First-principles data

We ran PET-MAD-S 1.6 (machine-learned potential) on MgZn2SeTe2 (P3m1) and found that its ΔEf is -0.80 eV/atom.
We ran WC on LuFe2Si2 (I4/mmm, No. 139) and found that its theoretical energy band gap is 0.00 eV.